DFT results

monoclinic HfO₂, nitrogen replacing oxygen neighboring tin replacing hafnium (N_O–Sn_Hf), in its lowest form at each charge
functional: HSE06 hybrid DFT
remark: a charge isn't stable at this strain; not checked against measurements
change in formation energy at +2% biaxial strain in the (001) plane (charge +1, Fermi level at the valence band top): -2 meV

corundum (Al₂O₃), magnesium replacing aluminum neighboring an aluminum-site vacancy (Mg_Al–V_Al), in its lowest form at each charge
functional: HSE06 hybrid DFT
remark: the pair may not be bound; the supercell may bias an open shell's anisotropy; a charge isn't stable at this strain; not checked against measurements
change in formation energy at +2% biaxial strain in the (001) plane (charge -2, Fermi level at the valence band top): -739 meV